Simulation summary

With r2SCAN+rVV10, we obtain for Sb_4/ZrN(100) (clean surface) (lowest-lying isomer found, unreacted with the support) (remark: this method missed its lab check; the program warned about an electronic state) an energy to detach one atom as an isolated adatom of 0.29 eV. With r2SCAN+rVV10, we obtain for a 6-atom Nb cluster on α-cristobalite SiO2(101) with 4.9 single silanols per nm² (lowest form found, unreacted with the surface) (remark: this method missed its lab check; may include a change of the surface itself; rests on an intact structure that is metastable against reacting with the surface) an energy to detach one atom as an isolated adatom of 3.92 eV.